crystal & space group & theory & remark & direct optical absorption onset E$_{onset}$ at 1 μm⁻¹ [eV] & theoretical onset–gap separation (E$_{onset}$ − E$_{gap}$) [eV] & direct optical absorption onset E$_{onset}$ at 10 μm⁻¹ [eV] & absorption coefficient at 589 nm from direct transitions [per μm] & ideal solar cell efficiency η (thickness L = 0.5 μm, direct absorption) [%] \\
\hline
Na2TeF6 & P-31m & r2SCAN shifted to the HSE06 gap & - & 5.42 & 0.03 & 5.73 & 0.00 & 0.0 \\
Li$_{2}$PbGeS$_{4}$ & #121 & r2SCAN shifted to the HSE06 gap & - & 3.09 & 0.04 & 3.23 & 0.00 & 3.5 \\
Na$_{2}$Ca$_{3}$Br$_{6}$Cl$_{2}$ & #166 & r2SCAN+rVV10 shifted to the HSE06 gap & - & 6.04 & 0.14 & 6.50 & 0.00 & 0.0 \\
NaLi2LaBr6 & R3 & r2SCAN+rVV10 shifted to the HSE06 gap & - & 5.67 & 0.17 & 5.76 & 0.00 & 0.0 \\
Li$_{2}$NpO$_{4}$ & #74 & r2SCAN shifted to the HSE06 gap & - & 4.26 & 0.80 & 4.88 & 0.00 & 0.3 \\
Gd$_{3}$Al$_{4}$CmO$_{12}$ & #6 & r2SCAN shifted to the HSE06 gap & - & 6.34 & 0.08 & 7.40 & 0.00 & 0.0 \\
CaCu$_{2}$F$_{8}$ & #97 & r2SCAN shifted to the HSE06 gap & - & 4.06 & 0.21 & 4.18 & 0.00 & 0.0 \\
PuO(CO$_{3}$) & #194 & r2SCAN shifted to the HSE06 gap & - & 3.89 & 0.63 & 3.93 & 0.00 & 0.3 \\
C13H10ClNO & P-1 & r2SCAN+rVV10 shifted to the HSE06 gap & - & 4.02 & 0.02 & 4.10 & 0.00 & 0.0 \\
Ba$_{3}$WN$_{4}$ & #62 & r2SCAN shifted to the HSE06 gap & - & 3.40 & 0.29 & 3.69 & 0.00 & 1.7 \\
BiMgInBr$_{6}$ & #163 & r2SCAN+rVV10 shifted to the HSE06 gap & - & 3.14 & 0.10 & 3.35 & 0.00 & 3.1 \\
K$_{2}$HBr & #62 & r2SCAN+rVV10 shifted to the HSE06 gap & - & 4.94 & 0.26 & 5.36 & 0.00 & 0.0 \\
KSrB$_{5}$O$_{9}$ & #14 & r2SCAN shifted to the HSE06 gap & - & 7.66 & 0.72 & 8.51 & 0.00 & 0.0 \\
Bi$_{3}$TiTaO$_{9}$ & #4 & r2SCAN shifted to the HSE06 gap & - & 4.30 & 0.22 & 4.92 & 0.00 & 0.0 \\
BaBiTaO$_{6}$ & #163 & r2SCAN shifted to the HSE06 gap & - & 3.15 & 0.19 & 3.84 & 0.00 & 3.2 \\
RbEuCr2O8 & C2/m & r2SCAN shifted to the HSE06 gap & - & 3.39 & 0.04 & 3.93 & 0.00 & 1.5 \\
PrZr$_{3}$F$_{15}$ & #160 & r2SCAN shifted to the HSE06 gap & 4f levels left out & 8.35 & 0.04 & 8.53 & 0.00 & 0.0 \\
9R-barium manganite & #166 & r2SCAN+U shifted to the HSE06 gap & - & 3.72 & 0.16 & 3.79 & 0.00 & 0.5 \\
C$_{12}$H$_{26}$S$_{2}$ & #2 & r2SCAN+rVV10 shifted to the HSE06 gap & - & 5.88 & 0.22 & 7.07 & 0.00 & 0.0 \\
Sr$_{2}$ScO$_{3}$I & #129 & r2SCAN shifted to the HSE06 gap+SOC & - & 5.23 & 0.57 & 5.84 & 0.00 & 0.0 \\
CsMnScS$_{3}$ & #63 & r2SCAN+rVV10 shifted to the HSE06 gap & - & 2.93 & 0.15 & 3.14 & 0.00 & 5.6 \\
monoclinic copper niobate & #14 & r2SCAN shifted to the HSE06 gap & - & 3.75 & 0.09 & 5.16 & 0.00 & 0.4 \\
C$_{8}$H$_{18}$N$_{12}$ & #2 & r2SCAN+rVV10 shifted to the HSE06 gap & - & 4.99 & 0.01 & 5.53 & 0.00 & 0.0 \\
MgMnGaO4 & P4122 & r2SCAN+U shifted to the HSE06 gap & - & 3.17 & 0.20 & 4.72 & 0.00 & 1.9 \\
(H3O)Al(H5O2)F5·2H2O & Pc & r2SCAN+rVV10 shifted to the HSE06 gap & - & 8.73 & 0.25 & 9.74 & 0.00 & 0.0 \\
SrTiGeO$_{5}$ & #15 & r2SCAN shifted to the HSE06 gap & - & 4.57 & 0.13 & 4.79 & 0.00 & 0.0 \\
Rb3CeAc3O8 & R-3m & r2SCAN shifted to the HSE06 gap+SOC & - & 4.33 & 0.50 & 5.18 & 0.00 & 0.0 \\
Mn$_{2}$FeTaO$_{6}$ & #146 & r2SCAN+U shifted to the HSE06 gap & - & 2.84 & 0.01 & 2.89 & 0.00 & 6.4 \\
NaIn2NpBr6 & R3 & r2SCAN+rVV10 shifted to the HSE06 gap & - & 4.45 & 0.85 & 4.81 & 0.00 & 0.2 \\
Li2AgBiBr6 & C2 & r2SCAN shifted to the HSE06 gap+SOC & - & 2.83 & 0.05 & 2.89 & 0.00 & 6.6 \\
CsLiSe & P4/nmm & r2SCAN+rVV10 shifted to the HSE06 gap & - & 3.31 & 0.03 & 4.25 & 0.00 & 1.8 \\
C$_{15}$H$_{13}$Br$_{2}$ClN$_{2}$O$_{3}$ & #2 & r2SCAN+rVV10 shifted to the HSE06 gap & - & 3.09 & 0.08 & 3.25 & 0.00 & 3.4 \\